First-principles data

r2SCAN+rVV10 predicts that Cu2LaP2 (I4/mmm) (treated as non-magnetic) has an E_form of -0.85 eV/atom.
r2SCAN meta-GGA predicts that Bi2La (Pnnm) (treated as non-magnetic) has an E_form of -0.86 eV/atom.
r2SCAN meta-GGA gives Cu2PbSiS4 (P31) an E_form of -0.54 eV/atom.
r2SCAN meta-GGA predicts that Ni2Lu2I (P63/mmc) has an E_form of -0.67 eV/atom.
r2SCAN meta-GGA gives Bi4Y2O9 (C222) an E_form of -2.11 eV/atom.
GGA-PBE gives Al3LaGe (P4/mmm) an E_form of -0.38 eV/atom.
r2SCAN+D4 gives NbIO6 (R-3) an E_form of -1.38 eV/atom.
r2SCAN meta-GGA predicts that InCuLu (P-62m) has an E_form of -0.45 eV/atom.